With SG4, we obtain for La3Co2In4 [No. 143] an average DOS within approximately ±0.4 eV of the Fermi level of 0.828 states/eV per atom.

Calculations on HfTi4S4Se6 [P3m1] with rVV10 yield an average DOS within approximately ±0.4 eV of the Fermi level of 0.385 states/eV per atom, a Hill-averaged shear modulus GH of 23.29 GPa, an aggregate Young's modulus Y (VRH) of 57.98 GPa, a C11 of 113.3 GPa, a C12 of 25.86 GPa and a C13 of 16.19 GPa.

Calculations on neutral antisite Al on the Zn sublattice in BaZn2Al [No. 166] (32-site supercell) with N12 yield an average DOS within approximately ±0.4 eV of the Fermi level of 0.618 states/eV per atom.

With HSE, we obtain for Ni3Pt5Si8Ge8 [No. 139] an average DOS within approximately ±0.4 eV of the Fermi level of 0.283 states/eV per atom.

With HSE, we obtain for neutral antisite Ga on the Co sublattice in ZrCoGa2 [No. 63] (32-site supercell) an average DOS within approximately ±0.4 eV of the Fermi level of 0.244 states/eV per atom.

With OFR2, we obtain for neutral interstitial Ni in TiMoNi4Si9 [No. 8] (45-site supercell) an average DOS within approximately ±0.4 eV of the Fermi level of 0.369 states/eV per atom.

With GGA-PBEsol, we obtain for MnIr2Co [P4/mmm] an average DOS within approximately ±0.4 eV of the Fermi level of 1.079 states/eV per atom, a spin polarization near EF of 41.25 % and a maximum site-projected spin moment of 2.409 μB.

Calculations on ordered NbMnNiAl0.25Ga0.75 [No. 215] with LDA yield an average DOS within approximately ±0.4 eV of the Fermi level of 0.848 states/eV per atom and a mixing enthalpy with respect to F-43m NbMnNiAl and F-43m NbMnNiGa of -0.067 meV/atom.